1. Sc2Se3 (space group C2/m): r2SCAN+rVV10 D_calc 4.57 g/cm³, E_hull (compound itself excluded from the hull) -97 meV/atom, cohesive energy (E_coh) 5.28 eV atom⁻¹; vs lab value: Sc2Se3 (Fddd): cohesive energy = 4.91 eV per atom (heats of formation); Sc2Se3 (Sc2S3 type, orthorhombic, Fddd): density = 4.55 g/cm³ (298 K)
2. SrLaNI2 (space group Ima2): r2SCAN+rVV10 D_calc 5.12 g/cm³, E_hull (compound itself excluded from the hull) 46 meV/atom, cohesive energy (E_coh) 4.53 eV atom⁻¹
3. Li2BaS2 (space group I4/mmm): r²SCAN D_calc 3.51 g/cm³, cohesive energy (E_coh) 4.06 eV atom⁻¹
4. ScRe3Si8 (space group P4/mmm): r²SCAN D_calc 8.53 g/cm³, E_hull (compound itself excluded from the hull) 200 meV/atom, cohesive energy (E_coh) 5.57 eV atom⁻¹, density of states at the Fermi energy 0.34 per eV per atom
5. RbMgHfF7 (space group Cmcm): r²SCAN D_calc 4.97 g/cm³, E_hull (compound itself excluded from the hull) 6 meV/atom, cohesive energy (E_coh) 5.34 eV atom⁻¹
6. Sr2TmNbO6 (space group P2_1/c): GGA-PBE D_calc 6.28 g/cm³, E_hull (compound itself excluded from the hull) -21 meV/atom
7. CrAsS8 (space group P1): GGA-PBE D_calc 2.09 g/cm³, E_hull (compound itself excluded from the hull) 52 meV/atom, cohesive energy (E_coh) 3.34 eV atom⁻¹
8. VMoBr6 (space group P4_2/m): r2SCAN+U+rVV10 D_calc 4.29 g/cm³, E_hull (compound itself excluded from the hull) 53 meV/atom
9. BiVO4 (space group P21/m): r²SCAN D_calc 5.95 g/cm³, cohesive energy (E_coh) 5.15 eV atom⁻¹; vs lab value: BiVO4 (pucherite, Pbcn): density = 6.63 g/cm³ (calculated from unit cell, X-ray)
10. Tl2S (space group P31m): r2SCAN+rVV10 D_calc 8.43 g/cm³, E_hull (compound itself excluded from the hull) -84 meV/atom, cohesive energy (E_coh) 3.01 eV atom⁻¹; vs lab value: Tl2S (R-3): density = 8 g/cm³ (specific gravity), cohesive energy = 2.52 eV per atom (heats of formation)
11. CoZnGe (space group P4/nmm): r²SCAN D_calc 7.96 g/cm³, cohesive energy (E_coh) 3.40 eV atom⁻¹, density of states at the Fermi energy 0.43 per eV per atom
12. Sr2CoO3Br (space group P4/nmm): GGA-PBE D_calc 4.75 g/cm³, E_hull (compound itself excluded from the hull) 31 meV/atom, cohesive energy (E_coh) 4.74 eV atom⁻¹
13. CaPbLu2O5 (space group Cmcm): r²SCAN D_calc 8.67 g/cm³, E_hull (compound itself excluded from the hull) 90 meV/atom, cohesive energy (E_coh) 6.13 eV atom⁻¹
14. Cl2·2H2O (space group P21/c): r²SCAN D_calc 1.70 g/cm³, E_hull (compound itself excluded from the hull) 30 meV/atom, cohesive energy (E_coh) 2.98 eV atom⁻¹
15. CsNaPtC2 (space group P3m1): r²SCAN D_calc 4.88 g/cm³, E_hull (compound itself excluded from the hull) 120 meV/atom, cohesive energy (E_coh) 4.58 eV atom⁻¹
16. Cs4Mn3V4O15 (space group R-3): r2SCAN+U D_calc 3.72 g/cm³, E_hull (compound itself excluded from the hull) 38 meV/atom
17. TbNi2BeSi (space group I4mm): GGA-PBE D_calc 7.28 g/cm³, E_hull (compound itself excluded from the hull) 82 meV/atom, density of states at the Fermi energy 0.81 per eV per atom
18. Ag2TcI6 (space group R-3): HSE06+D3 D_calc 6.32 g/cm³
19. CsCuO (space group Cmcm): r2SCAN+rVV10 D_calc 4.67 g/cm³, E_hull (compound itself excluded from the hull) -48 meV/atom, cohesive energy (E_coh) 3.68 eV atom⁻¹
20. BiZnF6 (space group R-3): r²SCAN D_calc 5.24 g/cm³, E_hull (compound itself excluded from the hull) 36 meV/atom, cohesive energy (E_coh) 3.44 eV atom⁻¹, density of states at the Fermi energy 0.27 per eV per atom
21. Cd2MnUO6 (space group R3): r2SCAN+U D_calc 7.51 g/cm³, E_hull (compound itself excluded from the hull) 15 meV/atom
22. Fe2WO6 (space group I4_1/amd): GGA-PBE D_calc 2.86 g/cm³, E_hull (compound itself excluded from the hull) 19 meV/atom, cohesive energy (E_coh) 5.76 eV atom⁻¹
23. NiO(OH) (space group P2_1/m): r2SCAN+U D_calc 4.43 g/cm³, E_hull (compound itself excluded from the hull) 26 meV/atom; vs lab value: NiO(OH) (β): density = 4.62 g/cm³ (powder, X-ray diffraction)
24. PF5 (space group P6_3/mmc): r2SCAN+D4 D_calc 2.70 g/cm³, E_hull (compound itself excluded from the hull) -507 meV/atom
25. V5MoSi2 (space group P42/mcm): GGA-PBE D_calc 6.35 g/cm³, E_hull (compound itself excluded from the hull) 16 meV/atom, cohesive energy (E_coh) 5.75 eV atom⁻¹, density of states at the Fermi energy 1.25 per eV per atom
26. Pa2VN3 (space group Immm): r²SCAN D_calc 11.47 g/cm³, E_hull (compound itself excluded from the hull) 42 meV/atom, cohesive energy (E_coh) 6.94 eV atom⁻¹, density of states at the Fermi energy 0.32 per eV per atom
27. RaPb4WO8 (space group P-4n2): r²SCAN D_calc 7.83 g/cm³, E_hull (compound itself excluded from the hull) 47 meV/atom, cohesive energy (E_coh) 4.98 eV atom⁻¹
28. (N2S3)(AsF6)2 (space group P1): r2SCAN+D4 D_calc 3.11 g/cm³
29. (C4H4N2)(I2) (space group P-1): r2SCAN+D4 D_calc 2.72 g/cm³
30. TaRhSn (space group P-62m): r²SCAN D_calc 12.93 g/cm³, E_hull (compound itself excluded from the hull) 293 meV/atom, cohesive energy (E_coh) 5.74 eV atom⁻¹, density of states at the Fermi energy 0.76 per eV per atom
31. HfMoSn4 (space group P4/nbm): r²SCAN D_calc 9.21 g/cm³, E_hull (compound itself excluded from the hull) 43 meV/atom, cohesive energy (E_coh) 4.26 eV atom⁻¹, density of states at the Fermi energy 0.54 per eV per atom
32. K2SnBr6 (space group P4/mnc): r2SCAN+rVV10 D_calc 3.93 g/cm³, E_hull (compound itself excluded from the hull) 5 meV/atom, cohesive energy (E_coh) 2.94 eV atom⁻¹; vs lab value: K2SnBr6 (phase not stated): density = 3.783 g/cm³